Task: estimate the HSE06 with spin-orbit coupling where it matters, at 300 K result for Be2Ge2SbP3 (C2).
Answer: electron density-of-states effective mass (HSE06) 0.50 m_e

Q: What does HSE06 with spin-orbit coupling where it matters, at 300 K give for hexagonal InGaO3?
A: The electron density-of-states effective mass (HSE06) is 0.24 m_e.